Computed values

Ni12P7Yb2 (P-6, #174) was studied in r²SCAN+D4, where its net magnetization equals 0.00 Bohr magnetons per atom.
Within BEEF-vdW, CePt (Cmcm, #63) is found to have a net magnetization of 0.00 Bohr magnetons per atom.
Within HSE06+D3, chromium(III) oxide chloride (Pmmn, #59) is found to have a net magnetization of 1.00 Bohr magnetons per atom.
L21 GaMnRu2 was studied in B3LYP (remark: in its own antiferromagnetic order), where its net magnetization equals 0.00 Bohr magnetons per atom.
magnesiochromite (magnesium chromite) was studied in SCAN (remark: in its own antiferromagnetic order), where its net magnetization equals 0.00 Bohr magnetons per atom.
Within SCAN, tetragonal triuranium silicide is found to have a net magnetization of 0.00 Bohr magnetons per atom.
Within vdW-DF3-opt2, Cr5Si3 (I4/mcm, #140) is found to have a net magnetization of 0.00 Bohr magnetons per atom.
InPd2Ti (Fm-3m, #225) was studied in revPBE, where its net magnetization equals 0.00 Bohr magnetons per atom.
CdCsGdSe3 (Cmcm, #63) was studied in GGA-PBEsol (remark: in its own antiferromagnetic order), where its net magnetization equals 0.00 Bohr magnetons per atom.
Within revPBE+D3, cubic Laves phase LaPt2 is found to have a net magnetization of 0.00 Bohr magnetons per atom.
cobalt(II) antimonate (P42/mnm, #136) was studied in MS2 (remark: in its own antiferromagnetic order), where its net magnetization equals 0.00 Bohr magnetons per atom.
triclinic cupric tungstate was studied in r²SCAN0 (remark: in its own antiferromagnetic order), where its net magnetization equals 0.00 Bohr magnetons per atom.